First-principles data

- Y₃MgAlS₇ (P6₃, hexagonal): r2SCAN √⟨u_c²⟩ of S at 298 K 0.086 Å, rms displacement of S perpendicular to c at 298 K 0.088 Å